Cl substituting for Si at the (131) twin boundary in C54 TiSi2, 1.37 solute atoms per nm², with a the shortest axis and c the longest; RPBE (remark: not checked against measurements); E_seg at the most stable site vs. the same site type in bulk TiSi₂ (negative if bound) -0.37 eV